When interstitial Sb in monoclinic NaSbS2 in C2/c (in the growth that favours it most) is calculated with r2SCAN with HSE06 band edges (remark: further charges may be stable), the defect formation energy at mid-gap is 2.22 eV.
When the H_i defect in Mo10Ag6O33 in P-1, No. 2 (chemical potential limit: equilibrium with host decomposition phases) is calculated with r2SCAN with HSE06 band edges (remark: further charges may be stable), the defect formation energy at mid-gap is 0.22 eV.
We ran r2SCAN with HSE06 band edges on the Li_Mg defect in stannite-type copper magnesium tin sulfide (under the most favorable growth conditions for the defect) and found that its defect formation energy at mid-gap is 0.17 eV.
We ran r2SCAN with HSE06 band edges on the Cu_Al defect in Al3CuP2Se2 in P-4m2, No. 115 (1d position, fractional coordinates 0, 0, 0.5, optimal growth conditions for forming this defect) (remark: further charges may be stable) and found that its defect formation energy at mid-gap is 0.83 eV.
When the Li_Mg defect in CdMgSi2P4 in I-4, No. 82 (under the most favorable growth conditions for the defect) is calculated with r2SCAN with HSE06 band edges (remark: further charges may be stable), the defect formation energy at mid-gap is 0.48 eV.
We ran r2SCAN+rVV10 with HSE06 band edges on the Va_N defect in C2H4K2N2O5 in P21/c, No. 14 (4e (0.26, 0.51, 0.52), μi from equilibrium with the host's decomposition phases) and found that its defect formation energy at mid-gap is 0.14 eV.
When the Dy_Ba defect in Hf2Ba3O7 in I4/mmm, No. 139 (4e (0, 0, 0.19), under optimal growth conditions for forming this defect) is calculated with r2SCAN with HSE06 band edges (remark: further charges may be stable), the defect formation energy at mid-gap is 0.34 eV.
We ran r2SCAN+rVV10 with HSE06 band edges on the N_Se defect in Sr2GeSe4 in Ama2, No. 40 (Wyckoff position 4b at (0.25, 0.08, 0.81), most favourable chemical potential limit for the defect) and found that its defect formation energy at mid-gap is 2.82 eV.
When the Li_Sr defect in CuLuSrS3 in Cmcm, No. 63 (under the most favorable growth conditions for the defect) is calculated with r2SCAN with HSE06 band edges, the defect formation energy at mid-gap is 0.10 eV.
When the Zn_Li defect in Os2Mg4LiH13 in P63/mmc, No. 194 (chemical potential limit: equilibrium with host decomposition phases) is calculated with r2SCAN with HSE06 band edges, the defect formation energy at mid-gap is 1.05 eV.
We ran r2SCAN+rVV10 with HSE06 band edges on Te on Se's site in AgAlTeSe in I212121 (in the growth that favours it most) and found that its defect formation energy at mid-gap is -0.05 eV.
We ran r2SCAN with HSE06 band edges on the Va_Ca defect in Ca2Ge (dicalcium germanide) in Fm-3m, No. 225 (under the most favorable growth conditions for the defect) (remark: further charges may be stable) and found that its defect formation energy at mid-gap is 2.59 eV.